Computed values

DFT (PBEsol) gives Rh₆Gd₂BC [Fm3̄m] an electronic density of states near the Fermi level (within about 0.2 eV) of 0.547 states/eV per atom, a spin polarization ratio near the Fermi energy of 2.61 % and a highest spin magnetic moment among all atomic sites of 6.934 μ_B.